According to r2SCAN+rVV10, vacancy-compensated Tb-doped Hf0.5Zr0.5O2 (monoclinic, P21/c) with 18.8% Tb on cation sites and 4.69% vacancies on O sites (fully relaxed Hf13Zr13Tb6O61 supercell, one special quasi-random structure) has a Born effective charge Z* of Tb (average) of 3.93 e, a Born effective charge Z* of Hf (average) of 5.13 e, a Born effective charge Z* of Zr (average) of 5.12 e and a Born effective charge Z* of O (average) of -2.57 e.

At the HSE06 on r2SCAN+rVV10 geometries level, polar orthorhombic (Pca21) ZrO2 with La on 6.25% of the cation sites and Mo on 3.12% of the cation sites (stress-free, one quasi-random Zr29La2MoO64 cell, uniform polarization reversal with the polar and spacer layers swapping roles) (remark: not checked against measurements) shows a switching barrier Eb of 24.7 meV per formula unit.

At the LAK on r2SCAN geometries level, an In atom (bonded to 5 O at 2.04 to 2.17 Å) in amorphous In-Ga-Zn-O (In:Ga:Zn = 3:2:1) (defect-free quenched configuration #8) (remark: such values missed their lab check, which had only other elements; a learned potential made the glass) shows a ¹¹⁵In C_Q of -211 MHz.

At the DFT-r2SCAN level, Y-site Ir in rhombohedral yttrium oxide fluoride (R-3m) shows a r_min(Ir–O), charge state q = +1 of 1.97 Å, a displacement of Ir from the lattice site in charge state +1 of 0.23 Å, a r_min(Ir–O), charge state q = 0 of 1.89 Å, a displacement of Ir from the lattice site in charge state 0 of 1.03 Å, a r_min(Ir–O), charge state q = -1 of 1.98 Å and a displacement of Ir from the lattice site in charge state -1 of 1.08 Å.

At the HISS + transition-state theory with a kT/h prefactor level, a Ga dangling bond with two As and one O back-bond near the Al2O3/cation-terminated In0.5Ga0.5As(001) interface (0.5 Å into the In0.5Ga0.5As from interface 2, the lower cation-terminated (001) face of In0.5Ga0.5As against Al2O3, total charge -1, reaction: Ga-H → bare Ga + H in a nearby bond) (remark: one path at one site in one model; the bonds that change differ from those named; not checked against measurements) shows a log10(kf/s⁻¹) with zero-point energy correction at 125 °C of -5.4, a log10(kf/s⁻¹) with zero-point energy correction at 400 °C of 2.3, a log10 of the backward rate constant in s⁻¹, including ZPE correction, at 125 °C of 7.8 and a log10 of the backward rate constant in s⁻¹, including ZPE correction, at 400 °C of 10.1.

According to DFT-HSE06, O on C's site with added H near the interface of SiO2 on 4H-SiC(11-20) (2.5 Å into the 4H-SiC from interface 1) (remark: one site in one model; this method missed its lab check) has an isotropic HFCC (29Si) of the atom with the largest spin population, charge state 0 of -508.0 MHz.

At the DFT-r2SCAN level, an ordered alloy with zinc at a site fraction x = 1/16 on the tungsten sublattice of wolfram (W) (Im-3m) (neutral W15Zn supercell, space group Pm-3m, uniaxial tension along [100], transverse stresses relaxed) shows a Cauchy stress at 1% tensile strain of 3.76 GPa, a Cauchy stress at 2.5% tensile strain of 8.88 GPa, a Cauchy stress at 5% tensile strain of 16.2 GPa, a Cauchy stress at 7.5% tensile strain of 21.4 GPa, a Cauchy stress at 10% tensile strain of 24.2 GPa and a Cauchy stress at 12.5% tensile strain of 25.5 GPa.

According to DFT (LDA), polar orthorhombic (Pca21) Hf0.5Zr0.5O2 with Al on 3.12% of the cation sites and P on 3.12% of the cation sites (stress-free, one quasi-random Hf15Zr15AlPO64 cell, single domain, axis 1 the long one and 3 along the polarization as counted from fluorite) (remark: not checked against measurements) has an effective piezoelectric coefficient d33,f of a clamped film along c of -3.63 pm/V.

At the r2SCAN+rVV10 level, a surface Ge atom (bonded to 3 Ge, and to Cl of the adsorbate; 0.1 Å below the adsorbate-free surface's top heavy atom) beside the adsorbed product of the step Ge-H* + BCl3 → Ge-Cl* + BHCl2 on H-covered Ge(100)-p(2×1) with all dimers doubly occupied (one H per dimer Ge) (coverage = 0.78/nm2) (remark: the product may have lower forms) shows a shortest Ge–Ge bond of 2.45 Å, a maximum bond distance r_max(Ge–Ge) of 2.51 Å and a Ge–Cl bond length to the adsorbate of 2.19 Å.

At the r2SCAN+rVV10 level, La-doped m-HfO2 (P21/c, 12.5% cation substitution, 3.12% of O sites vacant for charge compensation, dopants filling successive cation planes normal to the polar-phase c axis) (fully relaxed Hf28La4O62 supercell) (remark: not checked against measurements) shows a short lattice constant of the pseudocubic cell of 5.147 Å, an intermediate pseudo-cubic cell parameter of 5.231 Å and a pseudocubic long-axis length of 5.322 Å.

At the r2SCAN-D4//ωB97X-D3(BJ) level, gaseous Co(Me-amd)(HCOO) (Me-amd: N,N'-dimethylacetamidinate) shows a doublet energy relative to the quartet state of 14.7 kJ mol⁻¹.

According to DFT-HSE06, near-interface Ga_Hf in an a-HfO2/a-InGaZnO4 stack (0.6 Å from interface 2 in a-HfO2, coordinated by 8 O) (remark: one site in one model; a metastable level; this method missed its lab check) has a 0/-1 trap level above the valence band edge of amorphous InGaZnO4 of 1.45 eV, a separation between the amorphous InGaZnO4 conduction-band edge and the 0/-1 trap level, EC − Et of 1.17 eV, a 0/-1 trap level above the valence band edge of amorphous HfO2 of 0.94 eV and a separation between the amorphous HfO2 conduction-band edge and the 0/-1 trap level, EC − Et of 4.62 eV.

At the DFT-HSE06 level, Ga-site Si adjacent to Ga-site Cd in gallium mononitride (GaN) (+1 charge state, S = 1/2, symmetry close to C1) shows a total cadmium spin population of 0.04 electrons, a total gallium spin population of -0.03 electrons, a total nitrogen spin population of 0.99 electrons and a total silicon spin population of 0.00 electrons.

According to HISS, Se on Si's site next to interstitial Ni in diamond cubic Si (Fd-3m) (net spin 0 μB at charge +2 and 1 μB at charge +1) (remark: such values missed their lab check) has a luminescence band width at 0 K for capture of an electron by the defect with charge +2 of 0.07 eV and an emission FWHM at 0 K for hole capture in charge state +1 of 0.08 eV.

At the RPBE//rev-vdW-DF2 level, the surface step CpIr(cod)* → Ir(cyclo[CCHCHCHCH])(cod)* + H* on the Ir(211) surface (cod: 1,5-cyclooctadiene) (remark: this method puts whole depositions too far uphill; an adsorbate's ring lies on the surface, and has nearly left its metal) shows a ΔE_rxn (species adsorbed separately) of -1.26 eV.

According to r2SCAN+rVV10, the reaction As-As + HCl → As-Cl + H-As of one molecule with one As-As bond in amorphous As2Se3 (at one 2.55 Å bond picked for a low transition state, with the attacked As bonded to 2 Se and 1 As, and the leaving As to 1 Se and 2 As at angles of 85° and 101° to the bond, before the molecule comes) (remark: a learned potential made the glass) has a net atomic charge on the attacked As (Bader) of 0.32 e and a Bader effective charge of the departing As atom of 0.22 e.